Simulation summary

DFT (LDA) run on Cu2InScO4 (P-3m1) finished: min. optical phonon freq. at Γ (imag. as negative) = 47.40 cm-1
DFT-PBEsol run on Na₂PdC₂ (P3̄m1), (0001)-plane biaxial strain: -1.2% finished: min. optical phonon freq. at Γ (imag. as negative) = 89.97 cm-1
PET-MAD-S 1.6 (machine-learned potential) run on AlBN₂ (R3m), (0001)-plane biaxial strain: -0.5% finished: min. optical phonon freq. at Γ (imag. as negative) = 318.6 cm-1
DFT (r2SCAN) run on SnSi3 (P-4m2) finished: min. optical phonon freq. at Γ (imag. as negative) = 108.5 cm-1
PET-OMat-S+D3(BJ) (machine-learned potential) run on Sc₂In₂GaN₅ (Cm) finished: min. optical phonon freq. at Γ (imag. as negative) = 117.9 cm-1
DFT (r2SCAN) run on hafnium titanate (Cm) finished: min. optical phonon freq. at Γ (imag. as negative) = 58.68 cm-1, average high-frequency dielectric constant = 4.504, n∞ (orientational average) = 2.122 [observed: HfTiO4 (orthorhombic, Pbcn): refractive index = 2.2 (film, at 550 nm, annealed, XPS Hf:Ti 0.38:0.62)]
DFT-PBE run on In₂AlP₂As (P3m1), at 1 GPa finished: min. optical phonon freq. at Γ (imag. as negative) = 50.12 cm-1
DFT-PBE run on low quartz (silica) finished: min. optical phonon freq. at Γ (imag. as negative) = 114.3 cm-1